formula	space group	theory	result
monoclinic In1 Pa1 S4 Tl2	P2/m	r2SCAN+rVV10	thallium 6s occupation number per atom 1.9; centroid of the occupied Tl 6s PDOS (E_VBM = 0) -5.40 eV; thallium 6p occupation number per atom 0.9; indium 5s occupation number per atom 1.8; centroid of the occupied In 5s PDOS (E_VBM = 0) -2.96 eV; indium 5p occupation number per atom 1.1
rhombohedral Ca1 O6 Rb2 Se2	R-3m	r2SCAN	rubidium 4p occupation number per atom 6.0; centroid of the occupied Rb 4p PDOS (E_VBM = 0) -9.12 eV; selenium 4p occupation number per atom 2.2; centroid of the occupied Se 4p PDOS (E_VBM = 0) -4.59 eV; oxygen 2p occupation number per atom 5.0; centroid of the occupied O 2p PDOS (E_VBM = 0) -2.24 eV
triclinic O2 S3 Sb4	P-1	r2SCAN+rVV10	antimony 5s occupation number per atom 1.7; centroid of the occupied Sb 5s PDOS (E_VBM = 0) -8.31 eV; antimony 5p occupation number per atom 2.0; centroid of the occupied Sb 5p PDOS (E_VBM = 0) -3.89 eV; oxygen 2p occupation number per atom 5.0; centroid of the occupied O 2p PDOS (E_VBM = 0) -4.78 eV
monoclinic Ba3 Nb4 O21 Ti4	C2/c	r2SCAN	barium 5p occupation number per atom 5.9; centroid of the occupied Ba 5p PDOS (E_VBM = 0) -10.34 eV; titanium 3d occupation number per atom 1.9; centroid of the occupied Ti 3d PDOS (E_VBM = 0) -3.12 eV; niobium 4d occupation number per atom 2.5; centroid of the occupied Nb 4d PDOS (E_VBM = 0) -3.66 eV